Compound & System & Functional & Remark & log₁₀ of the rate of crossing the barrier from the gas, per free site, in s⁻¹, at p = 1 Torr and T = 100 °C & log₁₀ of the rate of crossing the barrier from the gas, per free site, in s⁻¹, at p = 1 Torr and T = 200 °C & log₁₀ of the rate of crossing the barrier from the gas, per free site, in s⁻¹, at p = 1 Torr and T = 300 °C & log₁₀ of the rate of crossing the barrier from the gas, per free site, in s⁻¹, at p = 1 Torr and T = 400 °C \\
\hline
α-cristobalite SiO2(101) with 4.9 single silanols per nm² & reaction O-VOCl2* + H → O-VOCl* + HCl (ligand's removal by a hydrogen atom; following O-H* + VOCl3 → O-VOCl2* + HCl; the grafted V is bonded to one O of the surface), 1.63 nm² cell & transition-state theory on HSE06-D3(BJ)//r²SCAN+rVV10 & not checked against measurements & 5.0 & 5.3 & 5.5 & 5.6 \\